{"compound": "Fe4Co3", "space_group": "I4/mmm, no. 139", "system": "under 4 GPa", "method": "DFT (PBEsol)", "relative change in volume ΔV/V_0 [%]": -1.767}